LaNpBr6 [P-6] / r2SCAN+U / formation energy from the elements -2.1 eV per atom
Y4Pt3Cu [Pmm2] / r2SCAN / formation energy from the elements -1.1 eV per atom
NiPt2 [I4/mmm] / r2SCAN / formation energy from the elements -0.1 eV per atom
Ca8Mg2Pt [C2/m] / r2SCAN / formation energy from the elements -0.2 eV per atom
Y6P2Te3S [C2/m] / r2SCAN+rVV10 / formation energy from the elements -1.9 eV per atom
Sc2IrCu [P4/mmm] / r2SCAN / formation energy from the elements -0.7 eV per atom
Mg2TcO4 [Imm2] / r2SCAN / formation energy from the elements -2.4 eV per atom
AgFeGe2O6 [C2/c] / r2SCAN+U / formation energy from the elements -1.6 eV per atom
Li2UPuN4 [I-4m2] / r2SCAN / formation energy from the elements -1.3 eV per atom
HfTi5In7 [Imm2] / r2SCAN / formation energy from the elements -0.2 eV per atom
Cu(AsF6)2 [P-1] / r2SCAN+U+rVV10 / formation energy from the elements -2.2 eV per atom
Rb3LiPu2O6 [C2/m] / r2SCAN+U / formation energy from the elements -2.6 eV per atom